Calculated properties

surface reaction Mo(CO)6* + O* ⟶ Mo(CO)5* + CO2* on the Mo(111) slab / rev-vdW-DF2 / r(Mo···C) of the scissile bond in the transition structure 3.15 Å / C-O bond length in the transition state (forming bond) 1.60 Å / transition-state imaginary-mode wavenumber with immobile slab atoms, sign dropped 307 cm^-1 / net charge on the adsorbate at the saddle point (Bader partitioning) -3.80 e / zero-point energy correction to the forward activation energy -0.03 eV